Indium incorporated on the germanium sublattice (InGe) (site 5 of 5) in GeC in Cm (1 of 15 replaced) was studied in LDA (remark: doubtful: it includes the strain energy of another functional's geometry), where its substitutional energy equals 2.7 eV. Aluminum incorporated on the tin sublattice (AlSn) in SnZnO3 in R32 (1 of 8 replaced) was studied in PBE (remark: doubtful), where its substitutional energy equals -1.5 eV. Within LDA, magnesium incorporated on the aluminum sublattice (MgAl) (site 2 of 6) in Al3PAs2 in Cm (1 of 18 replaced) (remark: doubtful: it includes the strain energy of another functional's geometry) is found to have a substitutional energy of 1.1 eV. Within LDA, Ge substituting for Al (site 1 of 2) in ScAlN2 in Cm (1 in 9) (remark: doubtful: it includes the strain energy of another functional's geometry) is found to have a substitutional energy of 3.2 eV. Selenium incorporated on the phosphorus sublattice (SeP) (4-fold site) in Pd2BaP2 in Fmmm (1 of 12 replaced) was studied in PBEsol, where its substitutional energy equals -0.1 eV. Within r²SCAN, N substituting for O (site 3 of 5) in Nb3HfO8 in Immm (1 in 16) is found to have a substitutional energy of 2.8 eV. Within LDA, silicon incorporated on the aluminum sublattice (SiAl) in AlGaIr4Be2 in R-3m (1 of 4 replaced) (remark: doubtful: it includes the strain energy of another functional's geometry) is found to have a substitutional energy of -0.3 eV. Within PBEsol, Bi substituting for Ge in simple cubic Ge in Pm-3m (1 in 32) (remark: doubtful: it includes the strain energy of another functional's geometry) is found to have a substitutional energy of 0.5 eV. Within PET-OMat-S (machine-learned potential), boron incorporated on the carbon sublattice (BC) (site 2 of 4) in Ta2ZrC3 in P-3m1 (1 of 18 replaced) is found to have a substitutional energy of 0.5 eV. Hafnium incorporated on the zirconium sublattice (HfZr) (site 2 of 2) in SnZrSSe3 in Cm (1 of 6 replaced) was studied in PET-OMat-S+D3(BJ) (machine-learned potential), where its substitutional energy equals 0.0 eV. Se substituting for O (site 4 of 4) in MgZn3O4 in P3m1 (1 in 16) was studied in r²SCAN, where its substitutional energy equals 3.3 eV. Silicon incorporated on the gallium sublattice (SiGa) (site 1 of 5) in Ga5InN6 in P3m1 (1 of 15 replaced) was studied in MACE-MPA-0+D3(BJ) (machine-learned potential), where its substitutional energy equals -0.9 eV. Indium incorporated on the silicon sublattice (InSi) (site 2 of 3) in GeSi5C5Sn in R3 (1 of 10 replaced) was studied in LDA (remark: doubtful: it includes the strain energy of another functional's geometry), where its substitutional energy equals 3.5 eV. Within PBE, zinc incorporated on the gallium sublattice (ZnGa) (site 4 of 4) in AlGa4InSb6 in P3m1 (1 of 12 replaced) is found to have a substitutional energy of 0.4 eV. Within PBEsol, Hf substituting for W in WGeSi in I4mm (1 in 9) is found to have a substitutional energy of -0.5 eV. A substitutional hafnium dopant (HfTi) in hcp Ti (1 of 36 replaced) was studied in PBE, where its substitutional energy equals 0.2 eV. Zirconium incorporated on the thorium sublattice (ZrTh) in Cr2ThSi2 in I4/mmm (1 of 5 replaced) was studied in PET-OMat-S (machine-learned potential), where its substitutional energy equals 0.5 eV. Bismuth incorporated on the tellurium sublattice (BiTe) (next to 3 Pt) in PtHfSe2Te2 in P3m1 (1 of 8 replaced) was studied in r²SCAN+D3(BJ), where its substitutional energy equals 0.6 eV. Zinc incorporated on the gallium sublattice (ZnGa) in GaAs in I-4m2 (-3% biaxial strain in the (001) plane, 1/16 doping) was studied in PBEsol (remark: doubtful), where its substitutional energy equals 0.5 eV. Chlorine incorporated on the sulfur sublattice (ClS) (site 4 of 5) in Ba4Se3S5 in P1 (1 of 15 replaced) was studied in LDA (remark: doubtful), where its substitutional energy equals -1.2 eV. Zn at the B position in BMg₃N₃ in P6₃/mmc, hexagonal (substituted fraction x = 1/8) was studied in LDA (remark: doubtful: it includes the strain energy of another functional's geometry), where its substitutional energy equals 3.5 eV. Ta substituting for Mo in Na2MoO4 in Fd-3m (1 in 8) was studied in r²SCAN, where its substitutional energy equals 0.6 eV. Antimony incorporated on the tellurium sublattice (SbTe) in Te2S in C2 (1 of 16 replaced) was studied in PBEsol, where its substitutional energy equals 0.0 eV. N substituting for C (5-fold site) in HfC in P63mc (1 in 16) was studied in PBEsol, where its substitutional energy equals -2.6 eV.